First-principles data

crystal, case, theory, remark, result
neutral Ca atom interacting with a neutral Br atom in vacuum, "state: lowest found, ratio: interaction energy / unscreened nuclear repulsion energy", scalar-relativistic r2SCAN, not checked against measurements, screening function φ(0.6 Å) 0.0428; screening function φ(0.7 Å) 0.0309; screening function φ(0.8 Å) 0.0231; screening function φ(0.9 Å) 0.0172; screening function φ(1 Å) 0.0126; screening function φ(1.1 Å) 0.00923
tetragonal rutile tin dioxide, "copper-on-tin substitution (Cu_Sn), ground-state configuration in each charge state", HSE06, the spin is unsure; the supercell may bias an open shell's anisotropy; not checked against measurements, (+1/0) charge transition level above the VBM at -1.5% hydrostatic volume change 0.355 eV; (+1/0) charge transition level above the VBM at +1.5% hydrostatic volume change 0.434 eV; (+1/0) charge transition level above the VBM at -2% biaxial strain in the (001) plane 0.279 eV; (+1/0) charge transition level above the VBM at +2% biaxial strain in the (001) plane 0.526 eV; ε(+1/0) − E_VBM under [100] uniaxial stress at -1% strain 0.386 eV; ε(+1/0) − E_VBM under [100] uniaxial stress at +1% strain 0.409 eV
second transition state for H3PO4-assisted hydrolysis of the Si–N bond in the silicon nitride cluster model Si(OH)3-NHSi(OH)3 in aqueous solution, "3 further explicit waters, etchant at 1 mol/L, associative path; at this point: Si-N breaks and H transfer", ωB97M-V/SMD//B3LYP-D4, a structure keeps a stray imaginary mode, WBI of the Si–N bond to the leaving group 0.19; IAO atomic charge at the Si centre 1.91 e; IAO charge on the leaving N -1.01 e
Ir(acac)3 adsorbed on Ir(211), acac: acetylacetonate, detailed balance with unit sticking on r2SCAN+rVV10//rev-vdW-DF2, the same calculation in rev-vdW-DF2 missed its lab check on binding energies, log10(kd/s⁻¹) for desorption at 200 °C -20.8; log10(kd/s⁻¹) for desorption at 300 °C -13.5; log10(kd/s⁻¹) for desorption at 400 °C -8.3